Calculated properties

Compound & Space group & Functional & Remark & Result \\
\hline
Li$_{2}$Mn(O$_{2}$)$_{3}$ & R$\bar{3}$, #148 & r²SCAN+U & - & largest atom-resolved magnetic moment 2.56 Bohr magnetons; net magnetization 0.00 T; energetic preference for ferromagnetism over the lowest-lying alternative ordering -27 meV per magnetic atom \\
NiIr2S4 & Fd-3m & r²SCAN+rVV10 & - & largest atom-resolved magnetic moment 0.68 Bohr magnetons; net magnetization 0.00 T; Fermi-level spin polarization magnitude 0.00 %; energetic preference for ferromagnetism over the lowest-lying alternative ordering -19.5 meV per magnetic atom \\
Fe$_{2}$In$_{3}$VO$_{9}$ & P6$_{3}$mc, #186 & r²SCAN+U & - & largest atom-resolved magnetic moment 3.84 Bohr magnetons; net magnetization 0.00 T; energetic preference for ferromagnetism over the lowest-lying alternative ordering -116 meV per magnetic atom \\
Ni$_{2}$ZrO$_{4}$ & P1, #1 & r²SCAN+U & - & largest atom-resolved magnetic moment 1.67 Bohr magnetons; net magnetization 0.06 T; energetic preference for ferromagnetism over the lowest-lying alternative ordering -88 meV per magnetic atom \\
ZrNbFe4 & F-43m & r²SCAN+rVV10 & - & largest atom-resolved magnetic moment 2.47 Bohr magnetons; net magnetization 1.03 T; Fermi-level spin polarization magnitude 24 %; energetic preference for ferromagnetism over the lowest-lying alternative ordering 66 meV per magnetic atom \\
LiMnRhO$_{4}$ & P4$_{1}$22, #91 & r²SCAN+U & - & largest atom-resolved magnetic moment 2.70 Bohr magnetons; net magnetization 0.00 T; energetic preference for ferromagnetism over the lowest-lying alternative ordering -1 meV per magnetic atom \\
ErNi2ScO5 & Cmcm & r²SCAN+U & 4f moments left out & largest atom-resolved magnetic moment 1.68 Bohr magnetons; net magnetization 0.00 T; energetic preference for ferromagnetism over the lowest-lying alternative ordering -3 meV per magnetic atom \\
Sc$_{2}$Mg$_{3}$Co$_{3}$ & P$\bar{3}$m1, #164 & r2SCAN & the magnetic order is undecided & largest atom-resolved magnetic moment 1.67 Bohr magnetons; net magnetization 0.27 T; Fermi-level spin polarization magnitude 32 %; energetic preference for ferromagnetism over the lowest-lying alternative ordering 0.0 meV per magnetic atom \\
Co$_{3}$Ni$_{24}$Ge$_{5}$ & Pm$\bar{3}$m, #221 & r2SCAN & - & largest atom-resolved magnetic moment 2.13 Bohr magnetons; net magnetization 0.53 T; Fermi-level spin polarization magnitude 64 %; energetic preference for ferromagnetism over the lowest-lying alternative ordering 25 meV per magnetic atom \\
BaV$_{4}$O$_{6}$ & P4/mmm, #123 & r2SCAN & - & largest atom-resolved magnetic moment 0.92 Bohr magnetons; net magnetization 0.00 T; Fermi-level spin polarization magnitude 0.00 % \\
TiTa2AgZnSn2Ge & P4bm & r2SCAN & - & largest atom-resolved magnetic moment 0.63 Bohr magnetons; net magnetization 0.02 T; Fermi-level spin polarization magnitude 2 % \\
Ca$_{3}$NbO$_{5}$ & Cmc2$_{1}$, #36 & r2SCAN & - & largest atom-resolved magnetic moment 0.40 Bohr magnetons; net magnetization 0.10 T \\
Nb$_{3}$Cu & Pm$\bar{3}$n, #223 & r2SCAN & the magnetic order is undecided & largest atom-resolved magnetic moment 0.10 Bohr magnetons; net magnetization 0.09 T; Fermi-level spin polarization magnitude 3 %; energetic preference for ferromagnetism over the lowest-lying alternative ordering 1 meV per magnetic atom \\
Sr$_{3}$RuO$_{5}$ & Pnma, #62 & r2SCAN & - & largest atom-resolved magnetic moment 1.88 Bohr magnetons; net magnetization 0.00 T; energetic preference for ferromagnetism over the lowest-lying alternative ordering -37 meV per magnetic atom \\
Co$_{2}$Sc$_{2}$Se$_{5}$ & Cmc2$_{1}$, #36 & r²SCAN+rVV10 & - & largest atom-resolved magnetic moment 2.39 Bohr magnetons; net magnetization 0.00 T; energetic preference for ferromagnetism over the lowest-lying alternative ordering -83 meV per magnetic atom \\
Li$_{6}$Mn$_{2}$O$_{5}$F$_{3}$ & Cc, #9 & HSE06 & - & largest atom-resolved magnetic moment 3.26 Bohr magnetons; net magnetization 0.00 T; energetic preference for ferromagnetism over the lowest-lying alternative ordering -15 meV per magnetic atom \\